First-principles data

KNaGe2H6 in Pm, No. 6
functional: HSE
calculated VBM–CBM gap: 2.94 eV

Cs5AuS2Se in P4/mmm
functional: DD-r2SCANH
calculated VBM–CBM gap: 3.63 eV

Al4BAs3Bi2 in R3m, No. 160, at the lattice parameters of Al4BAs3Sb2
functional: GGA-PBEsol
calculated VBM–CBM gap: 0.00 eV

ScInAl2N4 in Cm, No. 8
functional: PBE0
calculated VBM–CBM gap: 4.16 eV

AgCs2GaF6 in P-3m1, No. 164
functional: r2SCAN+SOC
calculated VBM–CBM gap: 3.66 eV

InGa3PSb2As in Pmm2, No. 25, -1% [001] uniaxial strain
functional: M06-SX
calculated VBM–CBM gap: 0.59 eV

Cs2Y2S3Te in P3m1, No. 156, (0001) plane strained biaxially by -3%
functional: rev-vdW-DF2
calculated VBM–CBM gap: 0.54 eV

Zn2Cu in P4/nmm, No. 129
functional: HSE
calculated VBM–CBM gap: 0.00 eV

HfTaPdSb3 in I212121, No. 24
functional: HISS
calculated VBM–CBM gap: 0.00 eV

SnGeSi2O8 in C2/m
functional: B1WC
calculated VBM–CBM gap: 4.39 eV

Mg2CdHgTe4 in Pm
functional: LDA (VWN)
calculated VBM–CBM gap: 0.60 eV

MgPSe2Br in C2/m, No. 12
functional: M06-SX
calculated VBM–CBM gap: 1.55 eV